Sr3Fe2B4C4AsP (Aea2), spins: c
functional: r²SCAN with spin-orbit coupling
separation of the Weyl points nearest the Fermi level by r2SCAN: 0.00 Å⁻¹